mBEEF predicts that a substitutional S impurity at the Se site (site 1 of 3) in a sheet of W2Se3Te (5.56% S substitution) (remark: doubtful: the result may owe much to the strain of another method's geometry) has a theoretical gap between filled and empty levels of 0.054 eV.
OFR2 predicts that Al3PO7 (R3m) has a theoretical widest gap near the Fermi level of 5.467 eV and a theoretical gap between filled and empty levels of 5.467 eV.
SevenNet-l3i5 (machine-learned potential) predicts that MgTi4N5 (Immm) has a bulk modulus of 272 GPa.
PET-OMat-S (machine-learned potential) gives InAlBAs3 (Pm) a shear modulus (Hill average) of 38.05 GPa, a Young's modulus (Hill average) of 96.19 GPa, a Poisson's ratio (Hill average) of 0.264, a Vickers hardness (empirical estimate) of 5.745 GPa, a longitudinal speed of sound in a polycrystal of 4.978 km/s and a transverse speed of sound in a polycrystal of 2.819 km/s.
DFT-r2SCAN predicts that Li substituting for Mn in TiVWMn (F-43m) (1 in 8) has a lattice constant a of 6.046 Å, a mean distance from the doped site to its 8 nearest neighbours of 2.650 Å and a change in volume per atom of 0.544 %.
HISS+SOC gives the (11-20) face of YHfCoAs2 (P63mc) (8.0 Å thick) a theoretical smallest direct gap of 0.703 eV.
r2SCAN+SOC gives the (110) surface of WIr2Al (P4/mmm) (10.0 Å film) a work function of 4.83 eV.
DFT-HSE06 predicts that the (110) surface of Sc2IrCo (Fm-3m) (4.4 Å film) (remark: doubtful: it includes the strain energy of another functional's geometry) has a surface energy of 1.83 J/m².
DFT-r2SCAN predicts that Ge substituting for Ga in Hf5GaSb3 (P63/mcm) (1 in 4) has a substitution energy of -0.18 eV.
DFT-r2SCAN predicts that the (010) surface of FePt3Ni4 (Immm) (3.7 Å film) has a surface energy of 2.31 J/m².
DFT-HSE06 predicts that the (0001) surface of Ta (P63/mmc) (9.3 Å film) has a theoretical band gap of 0.00 eV. Experimentally, bulk Ta (phase not stated) has a band gap of 0 eV (a metal, no gap).
DFT-HSE06 gives Cl substituting for S in FeSeS (P21/c) (1 in 8) a substitution energy of 1.44 eV.
DFT-HSE06 predicts that Ba2SrCaSeS3 (Pm) has a mean distance from Se to its 6 nearest neighbours of 3.138 Å and a mean distance from S to its 6 nearest neighbours of 3.091 Å.
DFT-PBEsol predicts that a substitutional vanadium impurity at the Si site in Cs2CoSiO4 (Cmc21) (1-in-4 replacement) has a net spin moment of the cell of 11 μB and a largest spin moment on one atom of 2.325 μB.
PET-OMat-S (machine-learned potential) gives MnCo2Bi3S6 (C2/m) a bulk modulus of 79 GPa.
DFT-HSE06 gives a substitutional Cl impurity at the S site (site 1 of 2) in Zn5S2SeTe2 (Cm) (1-in-6 replacement) a theoretical widest gap near the Fermi level of 1.882 eV and a theoretical gap between filled and empty levels of 0.000 eV.
DFT (LDA) gives a neutral vacancy on the Zn sublattice (next to 6 Ag, 2 Al and 4 Zn) in Ag3Zn4Al2 (C2/m) (36-atom simulation cell) a density of states within about 0.4 eV of the Fermi level of 0.310 states/eV per atom.
DFT-r2SCAN gives a neutral Sb vacancy (site 1 of 3) in In2Al2PSb3 (Pm) (32-atom cell) (remark: doubtful) a net spin moment of the cell of 0.333 μB and a largest spin moment on one atom of 0.036 μB.
r2SCAN+D3(BJ) predicts that VCdI4 (C2/m) has a formation energy of -1.01 eV per atom.
DFT-r2SCAN predicts that AgCu4Al3 (Pmma) has a density of states within about 0.4 eV of the Fermi level of 0.224 states/eV per atom.
DFT-r2SCAN gives the (101) surface of Au2SiTe4 (I-42m) (5.2 Å film) a mean distance to the nearest neighbour of 2.562 Å, a distance between the film's outermost nuclei of 4.072 Å and a shortest distance between two atoms of 2.491 Å.
DFT-PBEsol predicts that the (001) surface of TiCuSb (I4/mmm) (13.4 Å film) has a theoretical band gap of 0.00 eV.
vdW-DF3-opt1 predicts that a neutral vacancy on the W sublattice in Ti2WIn (P4/mmm) (32-atom simulation cell) has a density of states within about 0.4 eV of the Fermi level of 0.748 states/eV per atom.
r2SCAN-L predicts that Hf2Te3Se5 (Pm) has a density of states within about 0.4 eV of the Fermi level of 0.151 states/eV per atom and an energy of mixing from HfTe4 and HfSe4 in the P4/mcc structure of -1.835 meV/atom.